First-principles data

threefold-coordinated F in 3 nm HfO2 on 1.6 nm SiO2 with a −0.2 V dipole by HSE06 trap levels in multiphonon rate equations with Poisson's equation -> log10 ΔVT [mV] -0.465